Simulation summary

hydroxylated (101) surface of α-cristobalite SiO2, 4.9 OH nm⁻², all single silanols, reaction O-MoCl4* + H2 → O-MoHCl3* + HCl (co-reactant's ligand exchange; following O-H* + MoCl5 → O-MoCl4* + HCl; the grafted Mo is bonded to one O of the surface), 1.63 nm² surface cell; r²SCAN+rVV10; Mo–H distance for the bond formed in the reaction, in the product 1.66 angstrom
amorphous Si3N4 with 4.3 NH2 and 4.3 NH per nm², carrying the product of Mo(PhEt)2 → Mo(PhEt)* + PhEt, reaction Mo(PhEt)* + H2 → Mo(H2)* + PhEt (with further changes of bonds, with the co-reactant's H-H bond parted), 1.16 nm² supercell; r²SCAN+rVV10 (remark: its edge-sharing tetrahedra may be unusually reactive; one patch of a glass that a learned potential made; other bonds change too; the precursor's own reaction is doubtful; the slab has a lower form); Mo-H distance of the bond formed in the reaction, in the product geometry 1.70 angstrom